In12GaSn3 (P4/mmm); DFT (r2SCAN); cell length a: 4.878 Å; c-axis length: 17.45 Å
intermetallic CrIr2Rh (I-4m2); DFT-PBEsol; mean density of states in a window of roughly ±0.4 eV centred on E_F: 0.965 states/eV per atom; degree of spin polarisation around E_F: 18.80 %; largest on-site spin moment: 1.397 Bohr magnetons
In2Ge2O7 (Fd-3m), Ru substituting for Ge, 1 in 8; DFT (r2SCAN); total magnetic moment per cell: 2 Bohr magnetons
Na2PdCl6 (R-3), sheet, 2 layers; PBEsol+DMFT; largest persistent d-electron local moment in the paramagnet: 0.000 Bohr magnetons; largest instantaneous d-shell moment m_inst: 1.070 Bohr magnetons
ordered Cu2SiTe2.5Se0.5 (P1); DFT-PBEsol (remark: doubtful: the gap is so narrow that the bands may be crossed or inverted); calculated bandgap: 0.13 eV
Ti2Ge (titanium germanide) (P4/nmm), (001) face, 14.2 Å film; hybrid DFT (HSE06); workfunction: 3.69 eV
InBiSe2 (indium bismuth selenide) (R-3m), (10-10) face, 11.0 Å film; PET-OMat-S (machine-learned potential); E_surf: 0.32 J/m2
Ir3Cu4Al3 (P2/m), (100) surface, 5.6 Å film; r²SCAN+SOC (remark: doubtful: it includes the strain energy of another functional's geometry); E_surf: 1.97 J/m2
Ni6Zn2Ge (nickel zinc germanide) (P-62m), (10-10) face, 17.6 Å film; DFT-PBEsol; mean density of states in a window of roughly ±0.2 eV centred on E_F: 0.818 states/eV per atom
intermetallic Mg10Zn2Sc (P-1), far pair; DFT (LDA); mean density of states in a window of roughly ±0.4 eV centred on E_F: 0.417 states/eV per atom; pair binding energy (negative = bound): -0.081 eV
(11-20) intermetallic LaPdAuAg surface (R3m), 4.6 Å film; PET-OMat-S (machine-learned potential); E_surf: 0.85 J/m2
Mg4NiO5 (magnesium nickel oxide) (C2/m), (100) face, 4.3 Å film; DFT (r2SCAN); largest on-site spin moment: 1.174 Bohr magnetons
(100) CdHg2STe2 surface (Imm2), 4.5 Å film; hybrid DFT (HSE06); calculated bandgap: 1.70 eV
intermetallic Cr8Ru (I4/mmm), neutral Cr vacancy (14-fold site), 27-atom cell; DFT (r2SCAN); mean density of states in a window of roughly ±0.4 eV centred on E_F: 0.822 states/eV per atom
SrLaCuSe3 (strontium lanthanum copper selenide) (P21/m), (010) face, 4.1 Å film; PET-OMAD-S (machine-learned potential); E_surf: 0.53 J/m2
Ca2Pt3AgGe4 (calcium platinum silver germanide) (P-4m2), neutral Ca vacancy, 30-atom cell, from the pure elements; hybrid DFT (HSE06) (remark: doubtful: it includes the strain energy of another functional's geometry); formation energy: 3.55 eV